Calculated properties

MnS (#194), -3.6% uniaxial strain along [0001] | PBE | average transverse strain 0.828 %